Simulation summary

formula	case	method	remark	effective electron correlation energy, U_eff, of the defect in charge state +1 [eV]
silicon on the carbon site near the interface of nitrided SiO2 on 4H-SiC(11-20)	site coordinated to 4 Si in the 4H-SiC layer, at a distance of 2.1 Å from interface 2	HISS	one site in one model; the same calculation in HSE06 missed its lab check	0.24